Calculations on one Zr atom replacing an Ni atom in the topmost plane of the spin-polarized, ferromagnetic Ni(100) surface with RPBE on rescaled rev-vdW-DF2 geometries (remark: the same calculation in rev-vdW-DF2 missed its lab check on pure metals) yield a substitution energy (Zr taken from solid Zr, Ni returned to ferromagnetic solid Ni) of -1.65 eV and a segregation energy (from the like site 5.2 Å deep, negative if this site is favored) of -0.77 eV.
Calculations on Sc_Cu in CuAl<sub>2</sub>(001) (θ phase, Al-terminated, site depth 1.0 Å) (Sc moves off-site on relaxation) with BEEF-vdW on rescaled rev-vdW-DF2 geometries (remark: the same calculation in rev-vdW-DF2 missed its lab check on pure metals; a whole plane shifted sideways, so it may depend on the slab's size) yield a substitution energy (Sc taken from solid Sc, Cu returned to solid Cu) of 0.16 eV.
With RPBE on r2SCAN geometries, we obtain for amorphous Ru<sub>50</sub>Zr<sub>50</sub> with one Ru atom replaced by Ag (mean value over the sites sampled) (remark: not checked against measurements; a learned potential made the glass) a substitution energy (against bulk Ag and bulk Ru) of 0.67 eV.
With RPBE on rescaled rev-vdW-DF2 geometries, we obtain for Ti in place of one Zr atom 4.3 Å below the Si-terminated ZrSi2(021) surface (axes c < a < b) (remark: the same calculation in rev-vdW-DF2 missed its lab check on pure metals) a substitution energy (Ti taken from solid Ti, Zr returned to solid Zr) of 0.59 eV and a segregation energy (from the like site 4.6 Å deep, negative if this site is favored) of 0.06 eV.